Task: estimate the r2SCAN+rVV10 result for a C atom (in C11H24N3Zr; bonded to H, 2 C and Zr; one of 5 alike) of reacted ZrCp(NMe2)3 (turned into C11H24N3Zr (with H from the slab, on O)) on OH/H-terminated Si0.5Ge0.5(100) (OH on Si and H on Ge of each dimer, alternating sides along the row) (coverage 0.82 per nm²) (remark: one random arrangement of the alloy; other products may be lower).
Answer: bond length C-H 1.08 Å, bond length C-C 1.41 Å, bond length C-Zr 2.56 Å and height above the adsorbate-free surface's top heavy atom 3.8 Å

Task: estimate the r2SCAN+rVV10 result for a C atom (in CH3In; bonded to 3 H and In) of reacted InMe3 (split into CH3In (on Ta) and 2 × CH3 (on Ta)) on clean Ta(110) surface (coverage 0.81 per nm²) (remark: other products may be lower).
Answer: bond length C-H 1.09 Å, bond length C-In 2.15 Å and height above the adsorbate-free surface's top heavy atom 4.5 Å

Q: What does r2SCAN+rVV10 give for a C atom (bonded to 3 H and C; 2.6 Å above the adsorbate-free surface's top heavy atom) of intact adsorbed AlEt3 on clean β-Si3N4(0001) slab (coverage 0.67 per nm²) (remark: the surface is metastable, as it has a lower form; at best metastable, as a reacted form is lower)?
A: The bond length C-H is 1.09 Å and the bond length C-C is 1.53 Å.

Task: estimate the r2SCAN+rVV10 result for a C atom (bonded to H and 2 C, and to Ru of the surface; C-C 1.45 to 1.53 Å, C-surface Ru 2.18 Å; one of 2 alike) of intact adsorbed CpH on Ru(0001) with one hcp-bound O atom per four top-layer Ru atoms (2×2 periodicity) (coverage 0.99 per nm²) (remark: a bond of the surface opens).
Answer: bond length C-H 1.09 Å and height above the adsorbate-free surface's top heavy atom 1.0 Å

Task: estimate the r2SCAN+rVV10 result for a C atom (in C6H14O3V; bonded to H, O and 2 C; one of 2 alike) of the adsorbed product of the step O-H* + VO(OiPr)3 → O-VO(OiPr)2* + iPrOH on hydroxyl-covered monoclinic HfO2(-111) with OH densities of 2.3 nm⁻² (terminal) and 2.3 nm⁻² (bridging) (coverage 0.76 per nm²) (remark: the product may have lower forms).
Answer: bond length C-H 1.09 Å, bond length C-O 1.46 Å, bond length C-C 1.51 Å and height above the adsorbate-free surface's top heavy atom 1.4 Å

Task: estimate the r2SCAN+rVV10 result for a C atom (bonded to H, 2 C and Y; one of 12 alike) of intact adsorbed Y(EtCp)3 on α-cristobalite SiO2(101) surface with 4.9 single silanol groups per nm² (coverage 0.61 per nm²).
Answer: bond length C-H 1.08 Å, shortest bond length C-C 1.41 Å, longest bond length C-C 1.42 Å, bond length C-Y 2.68 Å and height above the adsorbate-free surface's top heavy atom 2.7 Å

Task: estimate the r2SCAN+rVV10 result for a C atom (bonded to 3 H and C; one of 4 alike) of intact adsorbed SiH3(NiPr2) on bare, unpassivated (101) surface of the anatase polymorph of TiO2 (coverage 0.86 per nm²).
Answer: bond length C-H 1.09 Å, bond length C-C 1.53 Å and height above the adsorbate-free surface's top heavy atom 5.2 Å

Q: What does r2SCAN+rVV10 give for a C atom (bonded to 3 H and In; C-In 2.16 Å) of intact adsorbed InMe3 on clean monoclinic ZrO2(-111) slab (coverage 0.75 per nm²)?
A: The bond length C-H is 1.09 Å and the height above the adsorbate-free surface's top heavy atom is 3.3 Å.

Task: estimate the r2SCAN+rVV10 result for a C atom (in C4H10O3P; bonded to 3 H and C) of reacted BuPO3H2 (split into C4H10O3P (on Mo) and H (on O)) on O-covered Mo(110) (0.50 ML, threefold sites, 2×1) (coverage 0.55 per nm²) (remark: other products may be lower).
Answer: bond length C-H 1.09 Å, bond length C-C 1.52 Å and height above the adsorbate-free surface's top heavy atom 4.1 Å

Task: estimate the r2SCAN+rVV10 result for a C atom (bonded to 3 H and Pt; C-Pt 2.03 Å) of intact adsorbed Pt(MeCp)Me3 on pristine GaAs(110) (coverage 0.74 per nm²) (remark: partly dissociated, with a bond stretched by over 18%).
Answer: bond length C-H 1.09 Å and height above the adsorbate-free surface's top heavy atom 2.9 Å

Task: estimate the r2SCAN+rVV10 result for a C atom (in C11H25HfN3; bonded to H, 2 C and Hf; one of 5 alike) of reacted HfCp(NMe2)3 (turned into C11H25HfN3 (with H2 from the slab, on O)) on OH-covered β-Ga2O3(010) (terminal hydroxyl density 5.8 nm⁻², bridging hydroxyl density 5.8 nm⁻²) (coverage 0.73 per nm²) (remark: other products may be lower).
Answer: bond length C-H 1.08 Å, shortest bond length C-C 1.41 Å, longest bond length C-C 1.42 Å, bond length C-Hf 2.48 Å and height above the adsorbate-free surface's top heavy atom 2.4 Å

Task: estimate the r2SCAN+rVV10 result for a C atom (bonded to H, 2 C and Mg; C-C 1.42 Å, C-Mg 2.33 Å; one of 5 alike) of intact adsorbed MgCp2 on bare Ge(100), with buckled dimers (p(2×2)) (coverage 0.78 per nm²) (remark: partly dissociated, with a bond stretched by over 18%).
Answer: bond length C-H 1.08 Å and height above the adsorbate-free surface's top heavy atom 3.5 Å

Task: estimate the r2SCAN+rVV10 result for a C atom (in C2H5S; bonded to 3 H and C) of reacted EtSH (split into C2H5S (on Ti) and H (on Ti)) on bare Ti(0001) (coverage 0.84 per nm²) (remark: other products may be lower).
Answer: bond length C-H 1.09 Å, bond length C-C 1.51 Å and height above the adsorbate-free surface's top heavy atom 4.0 Å

Task: estimate the r2SCAN+rVV10 result for a C atom (bonded to H, C and Co, and to Si of the surface) of intact adsorbed dicobalt hexacarbonyl tert-butylacetylene on pristine (010) facet of Pnma NiSi (smallest lattice constant b) (coverage 0.44 per nm²) (remark: the thin slab distorts; the surface is metastable, as it has a lower form; partly dissociated, with a bond stretched by over 18%; a bond of the surface opens).
Answer: bond length C-H 1.10 Å, bond length C-C 1.39 Å, bond length C-Co 2.13 Å, bond length C-Si (to the surface) 1.84 Å and height above the adsorbate-free surface's top heavy atom 1.7 Å

Task: estimate the r2SCAN+rVV10 result for a C atom (bonded to H, 2 C and Co; one of 5 alike) of intact adsorbed CoCp(CO)2 on clean W(110) surface (coverage 0.88 per nm²) (remark: at best metastable, as a reacted form is lower).
Answer: bond length C-H 1.08 Å, shortest bond length C-C 1.42 Å, longest bond length C-C 1.43 Å, bond length C-Co 2.09 Å and height above the adsorbate-free surface's top heavy atom 3.5 Å

Task: estimate the r2SCAN+rVV10 result for a C atom (bonded to 3 H and C) of intact adsorbed HNEtMe on Si-terminated bare CoSi2(111) surface (outermost trilayer Si-Co-Si) (coverage 0.91 per nm²).
Answer: bond length C-H 1.09 Å, bond length C-C 1.51 Å and height above the adsorbate-free surface's top heavy atom 3.7 Å